[DFT-LDA] InGa2BP4 (#160), +1% biaxial strain in the (0001) plane: energy relative to the unstrained cell = 2.186 meV/atom, mean in-plane stress, positive in tension = 1.826 GPa
[PET-OMAD-S (machine-learned potential)] Zn3In2O6 (R3m), -1.5% biaxial strain in the (0001) plane: energy relative to the unstrained cell = 5.385 meV/atom, mean in-plane stress, positive in tension = -4.675 GPa
[DFT (r2SCAN)] ScGaAl2N4 (#160), +2.25% biaxial strain in the (0001) plane: energy relative to the unstrained cell = 14.12 meV/atom, mean in-plane stress, positive in tension = 8.509 GPa
[r²SCAN+D3(BJ)] stibnite Sb2S3 (Pnma), +2% uniaxial strain along [001]: energy relative to the unstrained cell = 1.038 meV/atom, uniaxial stress, positive in tension = 0.645 GPa